Na2HgSnS4 (Pc) / r2SCAN+rVV10 / net magnetic moment μ 0.00 μB per atom